Simulation summary

r²SCAN+D3(BJ) run on WMo2S3Se3 (Cm, #8) finished: hole effective mass mh* harmonically averaged over directions = 0.788 m₀
vdW-DF3-opt1 run on NiAs-type ScTe (P63/mmc, #194) finished: mean density of states in a window of roughly ±0.2 eV centred on EF = 0.822 states/eV per atom
PBEsol+SOC run on B2 RuAl (Pm-3m, #221), biaxially strained by -1.6% in the (110) plane finished: mean density of states in a window of roughly ±0.2 eV centred on EF = 0.747 states/eV per atom, Fermi-surface average of vF = 5.727 10⁵ m/s
PBEsol run on TaCu8 (I4/mmm, #139), in the TaCo8 lattice finished: average distance from each atom to its closest neighbor = 2.437 Å, mean distance between the copper site and the 12 closest atoms = 2.491 Å
PBEsol+DMFT run on ZrMn2Zn3 (P4/mmm, #123), biaxially strained by -1% in the (001) plane finished: largest long-lived d-shell local moment in the paramagnetic state = 3.323 μB, largest instantaneous d-shell magnetic moment = 3.488 μB
PBEsol run on Ta2MnPd9 (I4/mmm, #139), uniaxial strain ∥ [100]: +1.2% (remark: not the ground state) finished: mean atomic volume = 14.9 Å^3/atom
r2SCAN run on Hf3Co2Ni2Si5 (Pmm2) finished: longest center-to-vertex distance in the Si coordination polyhedron = 3.112 Å
HSE06 run on Nb10Mo (C2/m), at 4 GPa finished: mean atomic volume = 17.2 Å^3/atom